Computed values

formula  symmetry  system  functional  result
Zn6Sc5N9  P-3m1  neutral V(N) defect, under nitrogen-rich conditions  r²SCAN  formation energy E_f 0.4 eV
BeInAl2AsSe4  P1  -  r²SCAN+rVV10  incompressibility 48 GPa